Within r²SCAN on HSE06 geometries, Ni on Si's site in zinc-blende SiGe [F-43m] (an ordered alloy, charge +1, spin 1/2, about C3v symmetry, nucleus: Si with 4 Ge at 2.40 Å, 7.86 Å from the atom with the most spin, mean of 3 alike) (remark: sensitive to the k-mesh; rough, as it's sensitive to the k-mesh; the isotropic part lacks core polarization) is found to have an isotropic part of the ²⁹Si hyperfine tensor of -4.27 MHz and a ²⁹Si anisotropic hyperfine parameter b (with A∥ = a + 2b) of -1.20 MHz.
Silicon at the zirconium position adjacent to titanium at the zirconium position in monoclinic ZrO₂ (charge -1, spin 1/2, about C1 symmetry, nucleus: Si with 4 O at 1.64 to 1.71 Å and 1 Ti at 2.84 Å, part of the defect, 2.84 Å from the atom with the most spin) was studied in PBEsol on HSE06 geometries (remark: the isotropic part lacks core polarization), where its isotropic part of the ²⁹Si hyperfine tensor equals -11.1 MHz and its ²⁹Si anisotropic hyperfine parameter b (with A∥ = a + 2b) equals -0.50 MHz.
Within r²SCAN on HSE06 geometries, sulfur at the carbon position adjacent to sulfur at the carbon position in 4H-SiC [P6₃mc, hexagonal] (4H polytype, charge +1, spin 1/2, on the hexagonal site of C and the quasi-cubic site of C, about Cs symmetry, nucleus: Si with 4 C at 1.88 to 1.89 Å, 2.71 Å from the atom with the most spin) (remark: the isotropic part lacks core polarization) is found to have an isotropic part of the ²⁹Si hyperfine tensor of 7.50 MHz and a ²⁹Si anisotropic hyperfine parameter b (with A∥ = a + 2b) of -1.56 MHz.
Hf on Si's site next to Mg on Si's site in beta-Si3N4 [P63/m] (charge -1, spin 1/2, about Cs symmetry, nucleus: Si with 4 N at 1.73 to 1.75 Å, 3.23 Å from the atom with the most spin, mean of 2 alike) was studied in HSE06 (remark: the isotropic part lacks core polarization), where its isotropic part of the ²⁹Si hyperfine tensor equals 3.06 MHz and its ²⁹Si anisotropic hyperfine parameter b (with A∥ = a + 2b) equals -0.54 MHz.
Within DD-PBE0 on HSE06 geometries, iridium at an interstitial site in alpha-quartz SiO₂ [P3₂21, trigonal] (charge +2, spin 1/2, about C1 symmetry, nucleus: Si with 4 O at 1.58 to 1.68 Å, 2.94 Å from the atom with the most spin) (remark: the isotropic part lacks core polarization) is found to have an isotropic part of the ²⁹Si hyperfine tensor of 2.93 MHz and a ²⁹Si anisotropic hyperfine parameter b (with A∥ = a + 2b) of 0.42 MHz.
A gallium substitutional adjacent to manganese at an interstitial site in Si (charge 0, spin 2, about Cs symmetry, nucleus: Si with 3 Si at 2.35 to 2.39 Å, 1 Ga at 2.47 Å and 1 Mn at 2.70 Å, 2.7 Å from the atom with the most spin, mean of 2 alike) was studied in DD-PBE0 on HSE06 geometries (remark: the isotropic part lacks core polarization), where its isotropic part of the ²⁹Si hyperfine tensor equals -5.92 MHz and its ²⁹Si anisotropic hyperfine parameter b (with A∥ = a + 2b) equals -2.17 MHz.
Within r²SCAN on HSE06 geometries, fluorine at the oxygen position adjacent to nitrogen at the oxygen position in zircon-type ZrSiO₄ (charge +1, spin 1/2, about Cs symmetry, nucleus: Si with 3 O at 1.62 to 1.63 Å and 1 N at 1.74 Å, 1.74 Å from the atom with the most spin) (remark: the isotropic part lacks core polarization) is found to have an isotropic part of the ²⁹Si hyperfine tensor of 35.4 MHz and a ²⁹Si anisotropic hyperfine parameter b (with A∥ = a + 2b) of 0.93 MHz.
Silicon at the hafnium position adjacent to tungsten at the hafnium position in monoclinic HfO₂ [P2₁/c, monoclinic] (charge +1, spin 1/2, about C1 symmetry, nucleus: Si with 4 O at 1.64 to 1.71 Å, part of the defect, 3.82 Å from the atom with the most spin) was studied in r²SCAN on HSE06 geometries (remark: the isotropic part lacks core polarization), where its isotropic part of the ²⁹Si hyperfine tensor equals -0.90 MHz and its ²⁹Si anisotropic hyperfine parameter b (with A∥ = a + 2b) equals -0.29 MHz.